DFT results

Q: What does r2SCAN give for the (001) surface of Y4Mg3Si2 (space group P2/m)?
A: The work function φ is 3.48 eV.